Computed values

According to r²SCAN, KYO2 [R-3m] has a V/N of 16 Å³/atom.
At the r²SCAN level, NaLi3Cl4 [Pm-3m] shows a crystal density of 2.11 g/cm³, a decomposition energy ΔE_d (compound minus competing phases) of 27 meV per atom and a cohesive energy of the solid of 3.42 eV/atom.